MACE-MPA-0 (machine-learned potential) gives antiperovskite Ca3PbO (Pm-3m) a lowest optical-branch frequency at the BZ center (negative for an imaginary mode) of 81.71 cm^-1.
r2SCAN meta-GGA gives calcite lutetium borate an electron effective mass m* of 0.47 m_e.
SCAN predicts that ZrSnBa2O6 (P4/mmm) (remark: doubtful) has a directional harmonic mean hole mass ⟨1/m_h*⟩⁻¹ of 1.186 m_e.
r2SCAN meta-GGA gives YTlO3 (R32) (remark: without LO-TO splitting) a top zone-centre optical mode of 557 cm^-1.